Simulation summary

With SevenNet-l3i5 (machine-learned potential), we obtain for CrNb2CN2 (Immm) a heat of formation of -0.55 eV per atom.
With SevenNet-0 (machine-learned potential), we obtain for In5Sb4Bi (Imm2) a heat of formation of -0.09 eV per atom.